Compound	Space group	System	Method	Remark	Result
monoclinic V$_{3}$Hf$_{2}$Ta$_{3}$C$_{8}$	Pm, no. 6	(100) biaxial strain, ε = +2%	DFT (PBEsol)	-	cell volume per atom 11 Å^3/atom
trigonal LiBaGaF$_{6}$	P$\bar{3}$1c, no. 163	under uniaxial strain of +1% in the [0001] direction	SevenNet-0+D3(BJ) (machine-learned potential)	-	strain energy per atom 0.254 meV/atom; stress along the uniaxial loading direction (positive for tension) 0.549 GPa
HfTi5C3N3	Pm	+1.5% shear strain between [001] and [010]	PET-OMat-S (machine-learned potential)	-	strain energy per atom 1.268 meV/atom; τ$_{shear}$ 2.655 GPa
monoclinic tungsten diphosphide	-	-	MS2	-	near-Fermi-level density of states (DOS, window half-width ≈ 0.2 eV) 0.267 states/eV per atom
orthorhombic Ag$_{6}$GaSb	Pmm2, no. 25	under uniaxial strain of -2.25% in the [100] direction	rSCAN	-	near-Fermi-level density of states (DOS, window half-width ≈ 0.2 eV) 0.280 states/eV per atom
orthorhombic BaPbZr$_{2}$O$_{6}$	Pmm2, no. 25	(001) biaxial strain, ε = +2%	LAK	-	strain energy per atom 9.245 meV/atom; mean in-plane stress (negative in compression) 5.048 GPa
ZrHfO4	Pnc2	-	DFT (LDA)	doubtful	m$_{h}$* (harmonic average over directions) 2.396 m_0
TiNbMoSi6	P2	+0.75% biaxial strain in the (001) plane	LAK	-	near-Fermi-level density of states (DOS, window half-width ≈ 0.2 eV) 0.294 states/eV per atom
orthorhombic PbSnSSe	Pmm2, no. 25	(001) biaxial strain, ε = -0.75%	optB86b-vdW	-	strain energy per atom 0.984 meV/atom; mean in-plane stress (negative in compression) -0.739 GPa
delta-Ni$_{2}$Al$_{3}$	-	-	DFT (PBEsol)	-	near-Fermi-level density of states (DOS, window half-width ≈ 0.2 eV) 0.269 states/eV per atom
ScInGa2O6	P-3m1	-	DFT (LDA)	-	Debye characteristic temperature from elastic data 563.8 K
tetragonal HfVO$_{4}$	P$\bar{4}$m2, no. 115	-	DFT (PBE)	-	heat of formation -2.8 eV per atom